Computed values

Q: What does r2SCAN+rVV10 give for P63/mmc NiSb(10-10) on Cmcm Ta3N5(001)?
A: The minimum atom–atom distance between film and substrate is 1.92 angstrom and the dipole potential step across the interface is 1.21 eV.

Q: What does r2SCAN+rVV10 give for the Ag(110)/Sr3BiN(110) interface?
A: The minimum atom–atom distance between film and substrate is 2.38 angstrom and the dipole potential step across the interface is 2.41 eV.

Task: estimate the r2SCAN+rVV10 result for the Au(111)/SnO2(110) interface, fit 4.
Answer: minimum atom–atom distance between film and substrate 2.16 angstrom and dipole potential step across the interface -0.894 eV

Task: estimate the r2SCAN+rVV10 result for the Au(111)/WS2(0001) interface.
Answer: minimum atom–atom distance between film and substrate 2.98 angstrom and dipole potential step across the interface 0.630 eV

Q: What does r2SCAN+rVV10 give for the Mo2C(010)/MgO2H2(0001) interface?
A: The minimum atom–atom distance between film and substrate is 1.81 angstrom and the dipole potential step across the interface is 3.43 eV.

Task: estimate the r2SCAN+rVV10 result for the Hf(0001)/t-ZrO2(101) interface.
Answer: minimum atom–atom distance between film and substrate 2.09 angstrom and dipole potential step across the interface 1.07 eV

Q: What does r2SCAN+rVV10 give for the NbPd3(112)/SnO2(101) interface?
A: The minimum atom–atom distance between film and substrate is 1.89 angstrom and the dipole potential step across the interface is -1.08 eV.

Q: What does r2SCAN+rVV10 give for the hexagonal YSi2(10-11)/AlN(10-10) interface, fit 2?
A: The minimum atom–atom distance between film and substrate is 1.80 angstrom and the dipole potential step across the interface is 0.382 eV.